First-principles data

DFT-r2SCAN run on RbNaGeF6 (P312) finished: electrons per atom (filled shells, F 2p) = 5.7, band centre from the valence band top (filled shells, F 2p) = -1.20 eV
r2SCAN+rVV10 run on C12H8Cl4N2 (C2/c) finished: electrons per atom (filled shells, C 2p) = 2.7, band centre from the valence band top (filled shells, C 2p) = -5.81 eV, electrons per atom (filled shells, H 1s) = 0.6, band centre from the valence band top (filled shells, H 1s) = -7.36 eV, electrons per atom (filled shells, N 2p) = 4.1, band centre from the valence band top (filled shells, N 2p) = -6.15 eV
r2SCAN+U run on BiMnInO6 (P-31c) finished: electrons per atom (filled shells, In 5s) = 0.5, band centre from the valence band top (filled shells, In 5s) = -5.13 eV, electrons per atom (filled shells, In 5p) = 0.7, band centre from the valence band top (filled shells, In 5p) = -3.43 eV, electrons per atom (filled shells, O 2p) = 4.9, band centre from the valence band top (filled shells, O 2p) = -2.32 eV
DFT-r2SCAN run on SrMg6Cu6 (Immm) finished: electrons per atom (filled shells, Cu 3d) = 9.8, band centre from the Fermi level (filled shells, Cu 3d) = -3.05 eV
DFT-r2SCAN run on Ti2AgZn (P4mm) finished: electrons per atom (filled shells, Ti 3d) = 3.0, band centre from the Fermi level (filled shells, Ti 3d) = -1.41 eV, electrons per atom (filled shells, Ag 4d) = 9.8, band centre from the Fermi level (filled shells, Ag 4d) = -5.29 eV, electrons per atom (filled shells, Zn 3d) = 10, band centre from the Fermi level (filled shells, Zn 3d) = -7.58 eV
DFT-r2SCAN run on La3B2N5 (P21/c) finished: electrons per atom (filled shells, La 5d) = 1.4, band centre from the valence band top (filled shells, La 5d) = -2.49 eV, electrons per atom (filled shells, La 4f) = 0.2, band centre from the valence band top (filled shells, La 4f) = -1.60 eV, electrons per atom (filled shells, B 2p) = 1.2, band centre from the valence band top (filled shells, B 2p) = -4.51 eV
DFT-r2SCAN run on Y2In3Si2 (C2/m) finished: electrons per atom (filled shells, Si 3p) = 2.9, band centre from the Fermi level (filled shells, Si 3p) = -3.56 eV
DFT-r2SCAN run on Mg3Ag6Al2 (P-1) finished: electrons per atom (filled shells, Ag 4d) = 9.8, band centre from the Fermi level (filled shells, Ag 4d) = -5.44 eV, electrons per atom (filled shells, Al 3p) = 2.9, band centre from the Fermi level (filled shells, Al 3p) = -3.33 eV
DFT-r2SCAN run on BaIr3Ga2 (P6/mmm) finished: electrons per atom (filled shells, Ga 4p) = 2.2, band centre from the Fermi level (filled shells, Ga 4p) = -3.79 eV
r2SCAN+rVV10 run on N4I (Pna2_1) finished: electrons per atom (filled shells, N 2p) = 3.0, band centre from the Fermi level (filled shells, N 2p) = -5.94 eV, electrons per atom (filled shells, I 5p) = 4.9, band centre from the Fermi level (filled shells, I 5p) = -2.04 eV
r2SCAN+rVV10 run on C10H10Cl2HgN6O2 (P-1) finished: electrons per atom (filled shells, Hg 5d) = 10, band centre from the valence band top (filled shells, Hg 5d) = -5.11 eV, electrons per atom (filled shells, C 2p) = 2.4, band centre from the valence band top (filled shells, C 2p) = -5.63 eV, electrons per atom (filled shells, O 2p) = 4.7, band centre from the valence band top (filled shells, O 2p) = -3.02 eV
DFT-r2SCAN run on MnInZrS3 (Cmcm) finished: electrons per atom (filled shells, Mn 3d) = 5.5, band centre from the Fermi level (filled shells, Mn 3d) = -3.48 eV, electrons per atom (filled shells, In 5s) = 1.8, band centre from the Fermi level (filled shells, In 5s) = -4.26 eV, electrons per atom (filled shells, In 5p) = 1.0, electrons per atom (filled shells, Zr 4d) = 2.9